* Ti2V4Pd3 intermetallic in Fmm2, no. 42: r2SCAN mean distance from V to its 14 nearest neighbours 2.835 Å